Calculated properties

| Crystal | Space group | Case | Method | Mean electron effective mass [electron masses] |
|---|---|---|---|---|
| tetragonal RbKCdO₂ | I4mm, no. 107 | -3% biaxial strain in the (001) plane | DFT (PBEsol) | 0.67 |
| Ga3BP4 | I-42m | at 6 GPa | MVS | 0.36 |